First-principles data

G₀W₀@r2SCAN (with r2SCAN's spin-orbit coupling added) predicts that Li2GaBS4 in I-4 has a calculated Eg^dir (G0W0+SOC) of 4.72 eV and a calculated energy difference between the lowest direct and fundamental quasiparticle gaps (G₀W₀ including spin–orbit coupling) of 0.00 eV.
HSE06 gives ZnBe3Te4 in P-43m, no. 215 a calculated band gap of 2.64 eV.
PBEsol gives an iron interstitial in ordered Hf0.5Ti2.5C2 in C2/m, no. 12 an E_bind (single Fe interstitial) of -1.58 eV, a lattice volume expansion due to a single iron interstitial of 7.5 Å3 and a M_tot(host cell + one Fe atom) − M_tot(host cell) of 0.00 μB.
r²SCAN gives Ga4GeSb2Se in I-42m (remark: no self-trapped carrier was found) a self-trapping energy EST of a hole of 0.00 eV.